At the G0W0 from r2SCAN level, BaZnAsF (P4/nmm) (start: r²SCAN) shows a least direct gap by G0W0 from r2SCAN of 1.31 eV and an excess of the least direct gap over the band gap by G0W0 from r2SCAN of 0.00 eV.